AcCa$_{2}$F$_{6}$H [Imm2, #44] by DFT (PBEsol) => slope of wavenumber versus pressure for the highest mode at the Brillouin zone centre 12.89 cm⁻¹ per GPa, −∂ln ω/∂ln V of the highest-frequency phonon at Γ 1.18, pressure-induced shift rate of the highest-frequency Raman peak 12.89 cm⁻¹ per GPa, lowest mode Grüneisen parameter among Γ-point phonons above 50 cm⁻¹ 1.10, bulk modulus from hydrostatic compression 93 GPa, ω$_{max}$(Γ) without LO-TO splitting 1013 cm⁻¹
Ta2O5 [I41/amd] by r2SCAN meta-GGA => slope of wavenumber versus pressure for the highest mode at the Brillouin zone centre 7.13 cm⁻¹ per GPa, −∂ln ω/∂ln V of the highest-frequency phonon at Γ 1.70, pressure-induced shift rate of the highest-frequency Raman peak 7.13 cm⁻¹ per GPa, lowest mode Grüneisen parameter among Γ-point phonons above 50 cm⁻¹ -4.92, bulk modulus from hydrostatic compression 238 GPa, ω$_{max}$(Γ) without LO-TO splitting 997 cm⁻¹
SrPd9Sb2P3 [P63/mmc] by r2SCAN meta-GGA => slope of wavenumber versus pressure for the highest mode at the Brillouin zone centre 5.96 cm⁻¹ per GPa, −∂ln ω/∂ln V of the highest-frequency phonon at Γ 1.73, pressure-induced shift rate of the highest-frequency Raman peak 5.96 cm⁻¹ per GPa, lowest mode Grüneisen parameter among Γ-point phonons above 50 cm⁻¹ 0.87, bulk modulus from hydrostatic compression 124 GPa, ω$_{max}$(Γ) without LO-TO splitting 427 cm⁻¹
AsNbRu [F-43m, #216] by r2SCAN meta-GGA => slope of wavenumber versus pressure for the highest mode at the Brillouin zone centre 2.47 cm⁻¹ per GPa, −∂ln ω/∂ln V of the highest-frequency phonon at Γ 2.01, pressure-induced shift rate of the highest-frequency Raman peak 2.47 cm⁻¹ per GPa, lowest mode Grüneisen parameter among Γ-point phonons above 50 cm⁻¹ 2.01, bulk modulus from hydrostatic compression 198 GPa, ω$_{max}$(Γ) without LO-TO splitting 243 cm⁻¹
PdPt3S4 [Cmmm] by r2SCAN meta-GGA => slope of wavenumber versus pressure for the highest mode at the Brillouin zone centre 4.69 cm⁻¹ per GPa, −∂ln ω/∂ln V of the highest-frequency phonon at Γ 1.29, pressure-induced shift rate of the highest-frequency Raman peak 4.69 cm⁻¹ per GPa, lowest mode Grüneisen parameter among Γ-point phonons above 50 cm⁻¹ -0.21, bulk modulus from hydrostatic compression 127 GPa, ω$_{max}$(Γ) without LO-TO splitting 462 cm⁻¹
thortveitite-type scandium pyrogermanate [C2/m, #12] by r2SCAN meta-GGA => slope of wavenumber versus pressure for the highest mode at the Brillouin zone centre 5.44 cm⁻¹ per GPa, −∂ln ω/∂ln V of the highest-frequency phonon at Γ 0.80, frequency–pressure slope of the highest-lying Raman line 5.63 cm⁻¹ per GPa, lowest mode Grüneisen parameter among Γ-point phonons above 50 cm⁻¹ -1.74, bulk modulus from hydrostatic compression 152 GPa, ω$_{max}$(Γ) without LO-TO splitting 1032 cm⁻¹
antiperovskite CdNNi$_{3}$ by r2SCAN meta-GGA => slope of wavenumber versus pressure for the highest mode at the Brillouin zone centre 5.91 cm⁻¹ per GPa, −∂ln ω/∂ln V of the highest-frequency phonon at Γ 2.33, lowest mode Grüneisen parameter among Γ-point phonons above 50 cm⁻¹ 1.49, bulk modulus from hydrostatic compression 202 GPa, ω$_{max}$(Γ) without LO-TO splitting 511 cm⁻¹
BiCs$_{2}$LiO$_{4}$ [Cmc2$_{1}$, #36] by r2SCAN meta-GGA => slope of wavenumber versus pressure for the highest mode at the Brillouin zone centre 11.03 cm⁻¹ per GPa, −∂ln ω/∂ln V of the highest-frequency phonon at Γ 0.51, pressure-induced shift rate of the highest-frequency Raman peak 11.03 cm⁻¹ per GPa, lowest mode Grüneisen parameter among Γ-point phonons above 50 cm⁻¹ 0.09, bulk modulus from hydrostatic compression 31 GPa